Simulation summary

Tetrakis(dimethylamido)hafnium adsorbed on a full inhibitor layer of aniline (bound by aniline → C6H6N* + H*; 1.7 per nm²) on bare amorphous HfO2 (1.19 nm² cell) was studied in transition-state theory on HSE06-D3(BJ)//r2SCAN+rVV10 (remark: not checked against measurements; one patch of a glass that a learned potential made; with estimated vibrations), where its Arrhenius activation energy of molecular desorption (250 °C) equals 1.78 eV, its log10 of the rate constant of molecular desorption in s⁻¹ (150 °C) equals 1.8, its log10 of the rate constant of molecular desorption in s⁻¹ (250 °C) equals 5.9 and its log10 of the rate constant of molecular desorption in s⁻¹ (350 °C) equals 8.6. Bis(cyclopentadienyl)dimethylhafnium adsorbed on a full inhibitor layer of butanal (bound by butanal → C4H7O* + ½ H2; 3.8 per nm²), less one molecule per cell, on Ru (0001), bare (slab cell with a surface area of 1.57 nm²) was studied in transition-state theory on optB88-vdW//r2SCAN+rVV10 (remark: not checked against measurements; the inhibitors move aside, over an unknown barrier; with estimated vibrations), where its Arrhenius activation energy of molecular desorption (250 °C) equals 0.96 eV, its log10 of the rate constant of molecular desorption in s⁻¹ (150 °C) equals 6.4, its log10 of the rate constant of molecular desorption in s⁻¹ (250 °C) equals 8.6 and its log10 of the rate constant of molecular desorption in s⁻¹ (350 °C) equals 10.0. Within transition-state theory on optB88-vdW//r2SCAN+rVV10, Mo(C6H6)2 adsorbed on bare Cu(111) (0.88 nm² cell) (remark: not checked against measurements; a structure isn't fully relaxed) is found to have a Arrhenius activation energy of molecular desorption (250 °C) of 0.97 eV, a log10 of the rate constant of molecular desorption in s⁻¹ (150 °C) of 4.4, a log10 of the rate constant of molecular desorption in s⁻¹ (250 °C) of 6.6, a log10 of the rate constant of molecular desorption in s⁻¹ (350 °C) of 8.1 and a log10 of the rate constant of molecular desorption in s⁻¹ (450 °C) of 9.2. MoCl5 adsorbed on a full inhibitor layer of aniline (bound by aniline → C6H6N* + ½ H2; 2.7 per nm²), less one molecule per cell, on W (110), bare (slab cell with a surface area of 1.48 nm²) was studied in transition-state theory on rev-vdW-DF2//r2SCAN+rVV10 (remark: not checked against measurements; with estimated vibrations), where its Arrhenius activation energy of molecular desorption (400 °C) equals 4.57 eV, its log10 of the rate constant of molecular desorption in s⁻¹ (250 °C) equals -25.4, its log10 of the rate constant of molecular desorption in s⁻¹ (400 °C) equals -15.6 and its log10 of the rate constant of molecular desorption in s⁻¹ (550 °C) equals -9.3. Within transition-state theory on r2SCAN+rVV10, Si2H6 adsorbed on bare Ge(100), with buckled dimers (p(2×2)) (1.28 nm² cell) is found to have a Arrhenius activation energy of molecular desorption (250 °C) of 0.47 eV, a log10 of the prefactor of molecular desorption in s⁻¹ (250 °C) of 15.5, a log10 of the rate constant of molecular desorption in s⁻¹ (150 °C) of 10.0, a log10 of the rate constant of molecular desorption in s⁻¹ (250 °C) of 11.1, a log10 of the rate constant of molecular desorption in s⁻¹ (350 °C) of 11.8 and a log10 of the rate constant of molecular desorption in s⁻¹ (450 °C) of 12.2. MoO2Cl2 adsorbed on a full inhibitor layer of butyltrihydroxysilane (bound by Si(nBu)(OH)3 → SiC4H11O3* + ½ H2; 5.2 per nm²) on Mo (110), bare (slab cell with a surface area of 1.54 nm²) was studied in transition-state theory on rev-vdW-DF2//r2SCAN+rVV10 (remark: not checked against measurements; the adsorbed precursor is ionized, so this holds only at about one per cell; the reference layer relaxed to a lower form; with estimated vibrations), where its Arrhenius activation energy of molecular desorption (400 °C) equals 0.67 eV, its log10 of the rate constant of molecular desorption in s⁻¹ (250 °C) equals 9.9, its log10 of the rate constant of molecular desorption in s⁻¹ (400 °C) equals 11.4 and its log10 of the rate constant of molecular desorption in s⁻¹ (550 °C) equals 12.3. Within transition-state theory on rev-vdW-DF2//r2SCAN+rVV10, H2 adsorbed on a full inhibitor layer of butanoic acid (bound by nPrCOOH + OH* → C4H7O2* + H2O; 3.4 per nm²) on a-SiO2 with a surface OH coverage of 4.1 per nm² (slab cell with a surface area of 1.45 nm²) (remark: r2SCAN+rVV10 missed its lab check on layers' densities and losses; one patch of a glass that a learned potential made; the slab has a lower form) is found to have a Arrhenius activation energy of molecular desorption (250 °C) of 0.02 eV, a log10 of the rate constant of molecular desorption in s⁻¹ (150 °C) of 12.5, a log10 of the rate constant of molecular desorption in s⁻¹ (250 °C) of 12.5, a log10 of the rate constant of molecular desorption in s⁻¹ (350 °C) of 12.6 and a log10 of the rate constant of molecular desorption in s⁻¹ (450 °C) of 12.6. Within transition-state theory on rev-vdW-DF2//r2SCAN+rVV10, bis(1-dimethylamino-2-propoxo)copper adsorbed on clean (100) surface of TiN (slab cell with a surface area of 1.78 nm²) (remark: not checked against measurements; the adsorbed molecule has a nearly broken bond) is found to have a Arrhenius activation energy of molecular desorption (250 °C) of 3.92 eV, a log10 of the rate constant of molecular desorption in s⁻¹ (150 °C) of -26.8, a log10 of the rate constant of molecular desorption in s⁻¹ (250 °C) of -17.8, a log10 of the rate constant of molecular desorption in s⁻¹ (350 °C) of -11.7 and a log10 of the rate constant of molecular desorption in s⁻¹ (450 °C) of -7.4. Tricarbonyl(trimethylenemethane)ruthenium adsorbed on a full inhibitor layer of pyridine (bound by pyridine → C5H4N* + H*; 2.0 per nm²) on amorphous MoO3, OH coverage 4.1 nm⁻² (native MoOx model) (slab cell with a surface area of 1.46 nm²) was studied in transition-state theory on HSE06-D3(BJ)//r2SCAN+rVV10 (remark: not checked against measurements; a structure isn't fully relaxed; one patch of a glass that a learned potential made; with estimated vibrations), where its Arrhenius activation energy of molecular desorption (250 °C) equals 0.84 eV, its log10 of the rate constant of molecular desorption in s⁻¹ (150 °C) equals 7.6, its log10 of the rate constant of molecular desorption in s⁻¹ (250 °C) equals 9.5 and its log10 of the rate constant of molecular desorption in s⁻¹ (350 °C) equals 10.8. Within transition-state theory on ωB97M-V//r2SCAN+rVV10, bis(acetylacetonato)dicarbonylruthenium adsorbed on a-TiO2 with a surface OH coverage of 4.1 per nm² (slab cell with a surface area of 1.46 nm²) (remark: not checked against measurements; a lower, reacted state exists; one patch of a glass that a learned potential made) is found to have a Arrhenius activation energy of molecular desorption (250 °C) of 1.31 eV, a log10 of the rate constant of molecular desorption in s⁻¹ (150 °C) of 4.7, a log10 of the rate constant of molecular desorption in s⁻¹ (250 °C) of 7.7, a log10 of the rate constant of molecular desorption in s⁻¹ (350 °C) of 9.7 and a log10 of the rate constant of molecular desorption in s⁻¹ (450 °C) of 11.1. MoCl5 adsorbed on a full inhibitor layer of (dimethylamino)trimethylsilane (bound by SiMe3(NMe2) → SiC5H14N* + ½ H2; 1.9 per nm²), less one molecule per cell, on bare cubic TaN(100), distorted (1.54 nm² cell) was studied in transition-state theory on r2SCAN+rVV10 (remark: not checked against measurements; its electronic state is in doubt; the ideal slab's distortion is peculiar to this cell; with estimated vibrations), where its Arrhenius activation energy of molecular desorption (400 °C) equals 7.64 eV, its log10 of the prefactor of molecular desorption in s⁻¹ (400 °C) equals 19.6, its log10 of the rate constant of molecular desorption in s⁻¹ (250 °C) equals -54.1, its log10 of the rate constant of molecular desorption in s⁻¹ (400 °C) equals -37.6 and its log10 of the rate constant of molecular desorption in s⁻¹ (550 °C) equals -27.2. Within transition-state theory on rev-vdW-DF2//r2SCAN+rVV10, HfCl4 adsorbed on a full inhibitor layer of butanethiol (bound by BuSH + OH* → C4H9S* + H2O; 3.8 per nm²) on disordered RuO2 layer on Ru(0001), with 3.8 OH per nm² (a model of ruthenium's native oxide) (1.57 nm² cell) (remark: not checked against measurements; its electronic state is in doubt; one patch of a glass that a learned potential made; with estimated vibrations) is found to have a Arrhenius activation energy of molecular desorption (250 °C) of 0.98 eV, a log10 of the rate constant of molecular desorption in s⁻¹ (150 °C) of 7.1, a log10 of the rate constant of molecular desorption in s⁻¹ (250 °C) of 9.3 and a log10 of the rate constant of molecular desorption in s⁻¹ (350 °C) of 10.8. (benzene)(1,3-cyclohexadiene)ruthenium adsorbed on β-Si3N4(0001) with 6.0 OH/nm² and 6.0 NH/nm² (slab cell with a surface area of 1.50 nm²) was studied in transition-state theory on ωB97M-V//r2SCAN+rVV10 (remark: not checked against measurements; the slab has a lower form), where its Arrhenius activation energy of molecular desorption (250 °C) equals 0.75 eV, its log10 of the rate constant of molecular desorption in s⁻¹ (150 °C) equals 9.1, its log10 of the rate constant of molecular desorption in s⁻¹ (250 °C) equals 10.9, its log10 of the rate constant of molecular desorption in s⁻¹ (350 °C) equals 12.0 and its log10 of the rate constant of molecular desorption in s⁻¹ (450 °C) equals 12.8. Tricarbonyl(trimethylenemethane)ruthenium adsorbed on a full inhibitor layer of ethanol (bound by EtOH + OH* → C2H5O* + H2O; 4.5 per nm²) on hydroxylated m-ZrO2(-111), bridging OH coverage 4.5 nm⁻² (slab cell with a surface area of 1.33 nm²) was studied in transition-state theory on HSE06-D3(BJ)//r2SCAN+rVV10 (remark: not checked against measurements; with estimated vibrations), where its Arrhenius activation energy of molecular desorption (250 °C) equals 0.53 eV, its log10 of the rate constant of molecular desorption in s⁻¹ (150 °C) equals 11.5 and its log10 of the rate constant of molecular desorption in s⁻¹ (250 °C) equals 12.7.